B3LYP-D4/C-PCM gives the second transition state in the aqueous cleavage of the Si-Si bond of Si(OH)3-Si(GeH3)3 (a cluster model of SiGe) by F⁻ (3 further explicit waters, etchant at 1 mol/L, associative path; at this point: Si-Si breaks) a r(Si–Si_leaving) of 2.896 angstrom and an unsigned wavenumber of the imaginary mode of 31 1/cm.

B3LYP-D4/C-PCM gives the first transition state in the aqueous oxidation of the Si-Si bond of SiH2-SiH2 in the ring SiH2(SiH2)4 (a cluster model of amorphous silicon) by peracetic acid (3 further explicit waters, etchant at 1 mol/L, multistep oxidation; at this point: Si-O forms and 3 H transfers) a r(Si–Si_leaving) of 2.366 angstrom, an unsigned wavenumber of the imaginary mode of 223 1/cm, a d(Si–O) of the forming bond of 2.017 angstrom and a ∠(incoming group···central atom–leaving group) of 85 deg.

B3LYP-D4/C-PCM gives the TS3 structure for aqueous OH⁻ cleavage of the Si-Si bond of the silicon cluster model Si(SiH₃)(OH)₂-SiH₃ (4 further explicit waters, etchant at 1 mol/L, associative path; at this point: H transfer) a r(Si–Si_leaving) of 4.173 angstrom and an unsigned wavenumber of the imaginary mode of 1111 1/cm.

B3LYP-D4/C-PCM gives the first intermediate in the aqueous cleavage of the Si-Si bond of SiF3-SiF3 (a cluster model of silicon) by HF2⁻ (3 further explicit waters, etchant at 1 mol/L, associative path; at this point: adduct) a r(Si–Si_leaving) of 2.328 angstrom.

B3LYP-D4/C-PCM predicts that the first intermediate in the aqueous cleavage of the Si-Si bond of Si(OH)3-SiH(SiH3)2 (a cluster model of silicon) by water (3 further explicit waters, in pure water, associative path; at this point: adduct) has a r(Si–Si_leaving) of 2.350 angstrom.

B3LYP-D4/C-PCM gives the first intermediate in the aqueous cleavage of the Si-Si bond of SiH2(NH2)-SiH3 (a cluster model of silicon-rich nitride) by F⁻ (3 further explicit waters, etchant at 1 mol/L, associative path; at this point: adduct) a r(Si–Si_leaving) of 2.353 angstrom, a d(Si–F) of the new bond of 1.957 angstrom and an angle between the newly formed bond and the leaving-group bond of 89 deg.

B3LYP-D4/C-PCM predicts that the first transition state in the aqueous oxidation of the Si-Si bond of Si(OH)3-SiH(SiH3)2 (a cluster model of silicon) by peracetic acid (3 further explicit waters, etchant at 1 mol/L, multistep oxidation; at this point: Si-O forms and H transfer) has a r(Si–Si_leaving) of 2.342 angstrom, an unsigned wavenumber of the imaginary mode of 514 1/cm, a d(Si–O) of the forming bond of 2.149 angstrom and a ∠(incoming group···central atom–leaving group) of 86 deg.

B3LYP-D4/C-PCM predicts that the second saddle point on the aqueous H₂O₂ oxidation pathway of the Si-Si bond of Si(OH)₃-SiH₂OH, a silicon cluster model (3 further explicit waters, etchant at 1 mol/L, multistep oxidation; at this point: H transfer) has a r(Si–Si_leaving) of 2.373 angstrom and an unsigned wavenumber of the imaginary mode of 572 1/cm.

B3LYP-D4/C-PCM predicts that the second reaction intermediate of aqueous-phase cleavage of SiH₂(OH)-SiH₃, a silicon cluster model, at the Si-Si bond by the NH₂O⁻ anion (3 further explicit waters, etchant at 1 mol/L, associative path; at this point: with the bond broken and a new group on the center) has a r(Si–Si_leaving) of 4.338 angstrom.

B3LYP-D4/C-PCM predicts that the second transition state in the aqueous cleavage of the Si-Si bond of SiH3-SiH3 (a cluster model of silicon) by NH2O⁻ (3 further explicit waters, etchant at 1 mol/L, associative path; at this point: Si-O forms and Si-Si breaks) (remark: the vibrations don't confirm a saddle) has a r(Si–Si_leaving) of 3.688 angstrom, an unsigned wavenumber of the imaginary mode of 28 1/cm, a d(Si–O) of the forming bond of 3.837 angstrom and a ∠(incoming group···central atom–leaving group) of 54 deg.

B3LYP-D4/C-PCM predicts that the second transition state in the aqueous cleavage of the Si-Si bond of SiH(OSiH3)(SiH3)-SiH3 (a cluster model of silicon's native oxide) by water (helped by NH3) (3 further explicit waters, etchant at 1 mol/L, associative path; at this point: Si-Si breaks) has a r(Si–Si_leaving) of 2.963 angstrom and an unsigned wavenumber of the imaginary mode of 81 1/cm.

B3LYP-D4/C-PCM gives the intermediate in the aqueous oxidation of the Si-Si bond of SiH3-SiH3 (a cluster model of silicon) by HO2⁻ (4 further explicit waters, etchant at 1 mol/L, multistep oxidation; at this point: adduct) a r(Si–Si_leaving) of 2.350 angstrom, a d(Si–O) of the new bond of 1.971 angstrom and an angle between the newly formed bond and the leaving-group bond of 93 deg.

B3LYP-D4/C-PCM predicts that the second transition state in the aqueous cleavage of the Si-Si bond of SiH-Si at a corner of a ten-atom cage cut from silicon and capped with H, as on a (111) face (a cluster model of silicon) by water (helped by H3PO4) (3 further explicit waters, etchant at 1 mol/L, associative path; at this point: Si-Si breaks) has a r(Si–Si_leaving) of 3.106 angstrom and an unsigned wavenumber of the imaginary mode of 56 1/cm.

B3LYP-D4/C-PCM predicts that the third transition state in the aqueous cleavage of the Si-Si bond of Si(SiH3)(OH)2-SiH3 (a cluster model of silicon) by water (6 further explicit waters, in pure water, associative path; at this point: H transfer) has a r(Si–Si_leaving) of 4.115 angstrom and an unsigned wavenumber of the imaginary mode of 580 1/cm.

B3LYP-D4/C-PCM predicts that the first transition state in the aqueous cleavage of the Si-Si bond of Si(OH)-Si at a corner of a ten-atom cage cut from silicon and capped with H, as on a (111) face (a cluster model of silicon) by OH⁻ with N(CH3)4⁺ (3 further explicit waters, etchant at 1 mol/L, its parts already together, direct path with no adduct; at this point: Si-O forms, Si-Si breaks and H transfer) has a r(Si–Si_leaving) of 2.447 angstrom, an unsigned wavenumber of the imaginary mode of 511 1/cm, a d(Si–O) of the forming bond of 2.175 angstrom and a ∠(incoming group···central atom–leaving group) of 177 deg.

B3LYP-D4/C-PCM predicts that the second intermediate in the aqueous cleavage of the Si-Si bond of SiH(NH2)2-SiH3 (a cluster model of silicon-rich nitride) by F⁻ (3 further explicit waters, etchant at 1 mol/L, associative path; at this point: with the bond broken and a new group on the center) has a r(Si–Si_leaving) of 5.005 angstrom, a d(Si–F) of the new bond of 1.634 angstrom and an angle between the newly formed bond and the leaving-group bond of 131 deg.